Computed values

| compound | case | theory | remark | N 1s ΔBE, final-state part (with defect minus without, same atom) [eV] |
|---|---|---|---|---|
| Al2O3 layer on the (0001) surface of Al0.25Ga0.75N | N atom (bonded to 3 Ga at 1.97 to 2.02 Å and 1 Al at 2.04 Å; 2.6 Å from the defect's centre; 0.7 Å into the Al0.25Ga0.75N from the interface at the N face (000-1) of Al0.25Ga0.75N) at an O vacancy (charge +2; 1.1 Å into the amorphous Al2O3 from the interface at the N face (000-1) of Al0.25Ga0.75N) in a stack | PBEsol ΔSCF on HSE06 geometries | atoms' shifts narrowly missed their lab check; one small model of the interface; the glass has partly ordered; includes a wider rearrangement of the stack | -0.13 |